DFT results

When HfNbRuZn [I4/mmm] is calculated with HSE06, the DOS within ~0.4 eV of E$_{F}$ is 0.494 states/eV per atom, the VRH shear modulus G is 55.08 GPa, the E$_{Hill}$ is 149.0 GPa, the highest Γ-point phonon frequency of the simulation cell is 220.9 cm^-1, the ΔH$_{mix}$ relative to Hf$_{2}$RuZn (P4/mmm) and Nb$_{2}$RuZn (P4/mmm) is 63.59 meV atom⁻¹ and the Poisson's ratio (Hill) is 0.353.

We ran HSE06 on Pd3CuAg2O6 [P2/m] and found that its DOS within ~0.4 eV of E$_{F}$ is 0.244 states/eV per atom, its VRH shear modulus G is 29.69 GPa, its E$_{Hill}$ is 83.43 GPa, its Poisson's ratio (Hill) is 0.405, its isotropic aggregate V$_{P}$ is 5.000 km/s and its transverse elastic wave velocity in the polycrystal is 1.999 km/s.